DFT results

GAM run on cubic SnNi4Ag (space group F-43m) finished: density of states within about 0.4 eV of the Fermi level = 1.170 states/eV per atom
HISS run on trigonal OsCrTlO6 (space group P312), (11-20)-oriented surface, 10.2 Å film finished: largest spin moment on one atom = 1.909 μB